DFT results

DFT-r2SCAN gives Ga$_{7}$Co$_{2}$Sc$_{3}$ [No. 10] a formation energy per atom of -0.48 eV atom⁻¹.
DFT-r2SCAN gives K$_{3}$PuB$_{2}$O$_{6}$ [No. 12] a formation energy per atom of -2.58 eV atom⁻¹.
r2SCAN+U gives ordered CeBr$_{2.5}$Cl$_{0.5}$ [No. 6] a formation energy per atom of -2.32 eV atom⁻¹.
DFT-r2SCAN gives AgCaGe$_{2}$ [No. 62] a formation energy per atom of -0.39 eV atom⁻¹.
DFT-r2SCAN predicts that CuMg$_{3}$ [No. 62] has a formation energy per atom of -0.04 eV atom⁻¹.
DFT-r2SCAN predicts that Ir$_{3}$RuLa$_{2}$ [No. 194] has a formation energy per atom of -0.61 eV atom⁻¹.
DFT-r2SCAN gives PtPd$_{2}$Mo [No. 139] a formation energy per atom of -0.14 eV atom⁻¹.
DFT-r2SCAN predicts that Ga$_{4}$Np [No. 74] has a formation energy per atom of -0.38 eV atom⁻¹.
DFT-r2SCAN gives Ni$_{16}$Ti$_{7}$Sc$_{6}$ [No. 225] a formation energy per atom of -0.46 eV atom⁻¹.
DFT-r2SCAN gives TmPt2Si [Pnma, orthorhombic] a formation energy per atom of -1.28 eV atom⁻¹.
DFT-r2SCAN gives Ta$_{4}$SiSb$_{2}$ [No. 140] a formation energy per atom of -0.35 eV atom⁻¹.
DFT-r2SCAN gives Au$_{3}$CaGe [No. 107] a formation energy per atom of -0.47 eV atom⁻¹.
DFT-r2SCAN gives Na2Ag2US4 [C2/m] a formation energy per atom of -1.15 eV atom⁻¹.
r2SCAN+rVV10 gives Na$_{2}$Rb$_{2}$TeSe [No. 99] a formation energy per atom of -1.25 eV atom⁻¹.
r2SCAN+rVV10 predicts that Cs3LaBi2S6 [C2/m] has a formation energy per atom of -1.36 eV atom⁻¹.
DFT-r2SCAN predicts that In$_{3}$RhSc$_{4}$ [No. 123] has a formation energy per atom of -0.67 eV atom⁻¹.
r2SCAN+U predicts that VMgO$_{3}$ [No. 62] has a formation energy per atom of -2.67 eV atom⁻¹.
DFT-r2SCAN gives K2ZnGeO4 [Pca2_1, orthorhombic] a formation energy per atom of -1.88 eV atom⁻¹.
DFT-r2SCAN gives ZrSc$_{5}$N$_{6}$ [No. 12] a formation energy per atom of -2.18 eV atom⁻¹.
DFT-r2SCAN gives MnPd6Ga5 [Cmmm] a formation energy per atom of -0.57 eV atom⁻¹.
DFT-r2SCAN gives AgPd$_{4}$Fe [No. 47] a formation energy per atom of -0.09 eV atom⁻¹.
r2SCAN+rVV10 predicts that Na$_{8}$OI$_{3}$Br$_{3}$ [No. 166] has a formation energy per atom of -1.55 eV atom⁻¹.
DFT-r2SCAN gives Sn$_{3}$CaS$_{4}$ [No. 65] a formation energy per atom of -0.89 eV atom⁻¹.
DFT-r2SCAN gives ZnPtRuSc [No. 47] a formation energy per atom of -0.71 eV atom⁻¹.